Simulation summary

HSE run on MgCdInBi (Pmmm) (remark: doubtful) finished: alloy formation enthalpy from the P4/mmm parent compounds Mg2InBi and Cd2InBi = -19.43 meV/atom